Computed values

Sc2SbSe [No. 160] (using the Sc2SbTe cell parameters) was studied in hybrid DFT (HSE06), where its density of states N(E) averaged over approximately EF ± 0.2 eV equals 0.659 states/eV per atom and its average band velocity magnitude at EF equals 3.010 10⁵ m/s. NaSrInF6 [No. 149] was studied in HSEsol, where its calculated bandgap energy equals 7.70 eV.